Computed values

At the PBEsol on HSE06 geometries level, Y on Hf's site in monoclinic HfO2 in P21/c (charge 0, spin 1/2, about C1 symmetry, nucleus: Hf with 7 O at 2.04 to 2.22 Å, 2.14 Å from the atom with the most spin, mean of 2 alike) (remark: a lower, rearranged state exists; the isotropic part lacks core polarization) shows a ¹⁷⁷Hf isotropic hyperfine parameter a_iso of -12.1 MHz and a ¹⁷⁷Hf dipolar HFC A_dip (A∥ = A_iso + 2A_dip) of -0.34 MHz.